First-principles data

Calculations on Cs2HgSn3S8 (P212121) with vdW-DF2 yield an energy of formation of -0.65 eV per atom.
Calculations on NaBaP3O9 (P212121) (r2SCAN-optimized structure) with r²SCAN0 yield a calculated band gap of 8.62 eV.